Simulation summary

InAs, +3% (110) biaxial strain
functional: SevenNet-l3i5 (machine-learned potential)
softest optical mode frequency at q = 0 (negative if unstable): 187.1 cm-1

ordered Sn0.2Si0.8C (P3m1, No. 156), -3.6% equibiaxial strain in (0001), other strain components zero
functional: PET-OMat-S (machine-learned potential)
softest optical mode frequency at q = 0 (negative if unstable): 55.80 cm-1

La2FeAlO6 (Fm-3m)
functional: MACE-MPA-0 (machine-learned potential)
softest optical mode frequency at q = 0 (negative if unstable): -189.7 cm-1

Au2CoSn (Fm-3m)
functional: MACE-MPA-0 (machine-learned potential)
softest optical mode frequency at q = 0 (negative if unstable): 75.01 cm-1

PtNi4CuAl6 (Pm, No. 6)
functional: PET-OMat-S (machine-learned potential)
softest optical mode frequency at q = 0 (negative if unstable): 75.47 cm-1

K2TeCl3Br3 (R3m, No. 160)
functional: DFT (PBE)
softest optical mode frequency at q = 0 (negative if unstable): -42.78 cm-1

WSiC2 (P3m1, No. 156)
functional: SevenNet-0 (machine-learned potential)
softest optical mode frequency at q = 0 (negative if unstable): 41.05 cm-1

CrAsO4 (I-4, No. 82), keeping the AlAsO4 lattice
functional: CHGNet 0.3.0 (machine-learned potential)
softest optical mode frequency at q = 0 (negative if unstable): -154.0 cm-1

RuIr (P-6m2)
functional: DFT (PBE)
softest optical mode frequency at q = 0 (negative if unstable): 161.5 cm-1

Sb2Se2Te (R-3m, No. 166), +3% (0001) biaxial strain
functional: DFT-LDA
softest optical mode frequency at q = 0 (negative if unstable): 61.95 cm-1

CuZnO2 (P3m1, No. 156)
functional: MACE-MPA-0 (machine-learned potential)
softest optical mode frequency at q = 0 (negative if unstable): 35.56 cm-1

alpha-Ge3N4
functional: r2SCAN meta-GGA
softest optical mode frequency at q = 0 (negative if unstable): 117.9 cm-1